Computed values

gaseous Hf(NMe2)3(OAc)⁻, doublet, anion of: (acetato)tris(dimethylamido)hafnium by ωB97X-D3(BJ) (remark: the ion is at best metastable) -> Hirshfeld charge on the Hf atom 0.74 e, Hirshfeld charge on each dimethylamido ligand -0.32 e, Hirshfeld charge on the acetato ligand -0.79 e, Hirshfeld spin population on the Hf atom 0.05, Hirshfeld spin population on each dimethylamido ligand 0.01, Hirshfeld spin population on the acetato ligand 0.93